Simulation summary

Task: estimate the DFT (PBE) result for Br$_{3}$Cl$_{3}$Cs$_{2}$Te (R3m).
Answer: frequency of the lowest Γ-point optical mode (negative values denote imaginary frequencies) 24.79 1/cm

Experimentally, La2O3 (P-3m1) has a band gap of 6.0 eV.
Q: What does HSE06@PBE give for La$_{2}$O$_{3}$ (lanthana) (Pbcn)?
A: The computed E$_{g}$ is 5.74 eV.

Task: estimate the SCAN result for the Co-Ru compound CoRu (R$\bar{3}$m) (remark: not the ground state).
Answer: electronic DOS in a window of about ±0.2 eV centered on the Fermi energy 1.073 states/eV per atom and avg. Fermi velocity v$_{F}$ 4.521 10⁵ m/s

Q: What does PBE+D3(BJ) give for TiReS2Se2 (P-6m2)?
A: The average volume per atom is 18.5 Å^3/atom.

Q: What does r2SCAN meta-GGA give for CHf$_{2}$N$_{3}$Nb$_{2}$ (Pm) (+1.5% (001) biaxial strain)?
A: The longest N bond length in the first coordination shell is 2.461 Å and the out-of-plane strain ε$_{⊥}$ for the (001) orientation is -1.074 %.

Q: What does DFT (PBE) give for ZrNb$_{3}$Si$_{4}$ (zirconium niobium silicide) (Pm) (pressure: 2 GPa)?
A: The average volume per atom is 15.9 Å^3/atom.

Task: estimate the DFT-LDA result for PtNiAl3 (P3m1) (+1.6% uniaxial strain along [1-100]).
Answer: electronic DOS in a window of about ±0.2 eV centered on the Fermi energy 0.218 states/eV per atom

Task: estimate the GFN1-xTB (tight binding) result for AlB$_{3}$P$_{4}$ (Imm2).
Answer: average volume per atom 18.8 Å^3/atom